DFT results

## gaseous AlH2(vinyl)⁻, doublet, anion of: dihydrido(vinyl)aluminium
ωB97X-D3(BJ) results
Hirshfeld partial charge on aluminum: -0.09 e
Hirshfeld charge on each terminal H atom bonded to the central Al: -0.24 e
Hirshfeld partial charge on the CH=CH2 group: -0.44 e
Hirshfeld spin density on Al: 0.79
Hirshfeld spin density on each terminal H of the central Al atom: 0.04
Hirshfeld spin on the vinyl (C2H3) fragment: 0.13

## gaseous AlMe2(OH), name: hydroxodimethylaluminium
ωB97X-D3(BJ) results
Hirshfeld partial charge on aluminum: 0.62 e
Hirshfeld charge q(CH3) of each methyl ligand: -0.18 e
hydroxo ligand Hirshfeld charge q(OH): -0.25 e